We ran MACE-MPA-0 (machine-learned potential) on the Sc-Rh-Ni compound Sc3RhNi2 (P4/mmm) and found that its formation energy per atom is -0.67 eV atom⁻¹.

When Ba4P2ClBr (P2/m) is calculated with PBEsol (remark: doubtful), the effective mass of electrons is 0.45 m₀.

When LiBiOSe (P4/nmm) ((001) plane strained biaxially by -1.5%) is calculated with r2SCAN+D3(BJ), the lowest zone-centre optic mode frequency (negative when imaginary) is 53.08 cm^-1, the ε_∞ (isotropic average) is 7.662 and the static refractive index n(0) averaged over directions is 2.768.

We ran SOGGA on Sc5Rh (C2/m) and found that its density of electronic states g(E) within roughly 0.2 eV on either side of the Fermi level is 1.268 states/eV per atom.

When Li3NbSe2Te2 (Cmm2) is calculated with GAM, the formation energy per atom is -0.62 eV atom⁻¹.

When VNiSi (P63/mmc) is calculated with PBEsol, the formation energy per atom is -0.56 eV atom⁻¹.

We ran r2SCAN on magnesium copper tin telluride (MgCu2SnTe4) (I-4) (remark: doubtful: the gap is so narrow that the bands may be inverted) and found that its harmonic average of the effective mass of holes over crystal directions is 0.138 m₀.

When CdHg3ZnSe5 (Imm2) is calculated with r2SCAN, the formation energy per atom is -0.46 eV atom⁻¹.

We ran MS-B86bl on barium lead fluoride (Ba2PbF6) (Immm) ((010) plane strained biaxially by +1.6%) and found that its ΔE vs. the undeformed cell is 2.400 meV atom⁻¹ and its average of the two in-plane principal stresses (tension taken as positive) is 1.480 GPa.

When Mg3Ni4Pd2Sb3 (Imm2) is calculated with GAM, the density of electronic states g(E) within roughly 0.4 eV on either side of the Fermi level is 0.435 states/eV per atom and the MgPd2Sb–MgNi2Sb mixing energy (Fm-3m endmembers as reference) is 30.96 meV atom⁻¹.

We ran rev-vdW-DF2 on Sc2SiGeS6 (R3) and found that its effective mass of electrons is 1.41 m₀.

We ran PET-MAD-S 1.6 (machine-learned potential) on Zr3MoCN3 (Amm2) (remark: without LO-TO splitting) and found that its highest optical phonon frequency at Γ is 625 cm^-1.

We ran optB86b-vdW on the Ru-Pt-Ni compound Ru3Pt2Ni (P4/mmm) ((100) plane strained biaxially by -0.75%) and found that its mean atomic volume is 13.6 Å^3/atom.

When Rb2Li2ZnCdSe4 (C222) is calculated with DD-PBE0, the calculated VBM–CBM gap is 3.13 eV.

When the Mo-Pt compound MoPt4 (I4/m) ((001) plane strained biaxially by +1%) is calculated with r2SCAN, the mean atomic volume is 15.3 Å^3/atom.

When hafnium vanadium germanide (HfVGe4) (C2/m) is calculated with r2SCAN+SOC, the density of electronic states g(E) within roughly 0.2 eV on either side of the Fermi level is 0.464 states/eV per atom.

We ran r2SCAN on vanadium germanide (V5Ge) (Cmmm) (in the Nb5Ge lattice) and found that its density of electronic states g(E) within roughly 0.2 eV on either side of the Fermi level is 1.153 states/eV per atom, its isotropically averaged Drude plasma energy is 2.448 eV and its ⟨ρλ⟩ (orientational average) is 17.98 10⁻¹⁶ Ω m².

We ran r2SCAN+D3(BJ)-ATM on strontium calcium indium oxide (SrCaIn4O8) (F-43m) (in the SrCaSc4O8 lattice) and found that its total (electronic + ionic) dielectric constant is 8.4.

When BaGaPO (P3m1) is calculated with PBEsol, the total (electronic + ionic) dielectric constant is 14.9.

We ran SevenNet-0 (machine-learned potential) on the Mo-Zn-Al compound MoZnAl2 (I-4m2) and found that its mean atomic volume is 14.7 Å^3/atom.

We ran PET-MAD-S 1.6 (machine-learned potential) on RuAsS (P21/c) (in the RuAsSe lattice) (remark: without LO-TO splitting) and found that its highest optical phonon frequency at Γ is 399 cm^-1.

When Zr2Pd2Ag2InAl (P-4m2) is calculated with r2SCAN, the mean atomic volume is 17.8 Å^3/atom.

We ran LDA on SbAlSe3 (R3m) and found that its effective mass of electrons is 0.29 m₀.

When the Ti-W-Rh compound Ti2WRh (P4/mmm) is calculated with PBEsol, the density of electronic states g(E) within roughly 0.2 eV on either side of the Fermi level is 0.652 states/eV per atom, the mean Fermi speed is 3.778 10⁵ m/s, the shear modulus (VRH average) is 80.46 GPa, the E_Hill is 214.1 GPa, the c11 is 296.2 GPa and the c12 is 193.2 GPa.